Calculated properties

We ran rev-vdW-DF2//r2SCAN+rVV10 on Si2H6 adsorbate on Si(111) with a complete Si–Cl termination layer (coverage 0.87 per nm², reacted: split into SiH3 (on Si) and SiH3Cl (with Cl from the surface, unbound), 1 Si-Si bond opened) (remark: not checked against measurements; other products may be lower) and found that its reactive adsorption energy from the gas (negative if exothermic) is -0.48 eV.

We ran LAK on r2SCAN+rVV10 geometries on iodine-doped 2H-MoS2 (P63/mmc) at a doping concentration of 2.3×10²¹ cm⁻³ (6.25% of S sites) (layered bulk, neutral dopants in a periodic supercell, undoped r2SCAN+rVV10 lattice parameters, without SOC) (remark: the same calculation in HSE06 missed its lab check) and found that its calculated shift in bandgap energy from the undoped to the doped crystal (host-like band edges) is -0.205 eV.

We ran r2SCAN+rVV10 on perovskite CaTiO3 with 4 Ca replaced by Na and 4 Ti by Ta in a supercell of 8 formula units (single SQS, zero stress, space group P1, pseudocubic axes with a ≤ b ≤ c) (remark: this method missed its lab check; the perovskite cell's tilts and polarity may come from its cation order; the cell is polar, so this may be a frozen ferroelectric's response; its force constants are noisier than usual) and found that its soft phonon frequency for polarization along a is 81 cm⁻¹, its soft phonon frequency for polarization along b is 64 cm⁻¹, its c-axis soft-mode frequency is 100 cm⁻¹, its fractional soft-mode contribution to ε_ion along a is 0.12, its fractional soft-mode contribution to ε_ion along b is 0.24 and its c-axis soft-mode contribution normalized to the c-axis ionic dielectric constant is 0.14.

When the Mo(Si) defect in 3C-carborundum (3C polytype, charge 0, spin 1, about Td symmetry, nucleus: Si with 4 C at 1.89 Å, 4.36 Å from the atom with the most spin, mean of 6 alike) is calculated with HSE06 hybrid DFT (remark: the isotropic part lacks core polarization), the isotropic hyperfine interaction with the ²⁹Si nucleus is -0.83 MHz and the axial component b of the ²⁹Si hyperfine tensor (A∥ = a + 2b) is -0.19 MHz.

When MoO2Br2 adsorbed on Si-terminated Mo3Si(110) precovered with 14.8 H per nm² (lateral cell area: 1.35 nm²) is calculated with rev-vdW-DF2 (remark: this method missed its lab check on clean surfaces; the layer rearranges into a higher form than its reference, and a lower one may exist; it may split as it lands), the change in adsorbate binding energy from the clean surface (positive = weakened, negative = strengthened) is 0.35 eV.

We ran r2SCAN+rVV10 on rev-vdW-DF2 geometries on an ordered monolayer of the phosphonic acid C12H24F3O3P (R-PO(OH)2 → RPO3H* + ½ H2, R = 12,12,12-trifluorododecyl) on bare TiN(100) (4.48 molecules per nm², 2 per cell) (remark: not checked against measurements) and found that its SAM formation energy per molecule vs the unfunctionalized surface and gas-phase precursor (negative if exothermic) is -4.40 eV and its work function of the bare surface is 2.78 eV.

When an O atom (neighbours Ga at 1.83 Å (which has 4 O), Ga at 1.87 Å (4 O), Zn at 1.97 Å (4 O); 2.84 Å from the defect) at an O vacancy holding one H (charge +1; as H on metal; the missing O was bonded to 3 Ga; nearest metals Ga at 1.8 Å, Ga at 1.9 Å, Ga at 2.9 Å, Ga at 3.5 Å and Zn at 3.5 Å) in amorphous gallium zinc oxide with an atomic Ga:Zn ratio of 2:1 is calculated with r2SCAN meta-GGA (remark: not checked against measurements; a learned potential made the glass; without the cell's charged background, about 0.2 eV higher per unit of positive charge; with the core hole its sign may differ), the O 1s binding energy shift without final-state effects, relative to the O average in the defect-free film is 0.48 eV and the initial-state O 1s core-level shift (CLS) from the same atom's binding energy in the pristine structure is 0.48 eV.

We ran HSE06 ΔSCF on r2SCAN+rVV10 geometries on an F atom (bonded to Xe, and to Hf of the surface) of intact adsorbed XeF2 on bare, unpassivated (-111) surface of the monoclinic polymorph of HfO2 (coverage = 0.76/nm2) (remark: its lab check passed, but had no case like this; at best metastable, as a reacted form is lower; less sure, as electrons probably drifted into a level that the hole pulls down) and found that its F 1s core-level binding energy (CLBE, from the surface's pre-adsorption vacuum level, aligned to one measured peak) is 690.95 eV.